non-crystalline GeSe₂, one CO molecule, at one cell's bottleneck, centred 2.44 Å from the nearest atom of the undisturbed glass, closest contact C to Se 2.56 Å
functional: r2SCAN on r2SCAN+rVV10 geometries
remark: not checked against measurements; a learned potential made the glass; a lower path may be missing
bottleneck energy of the easiest permeation path through the glass, relative to the permeant in vacuum: 1.04 eV

amorphous As2Se3, one HF molecule
functional: PBE0-D3(BJ) on r2SCAN+rVV10 geometries
remark: not checked against measurements; a learned potential made the glass; in some cells a lower path may be missing, or the gas only turns or shifts at the saddle
median permeation activation energy EP (5 cells, maximum along the most favorable pathway through the glass, measured from the free gas): 0.27 eV
migration barrier from the lowest-energy site to the highest saddle point on the most favorable path through the glass, median across 5 simulation cells: 0.72 eV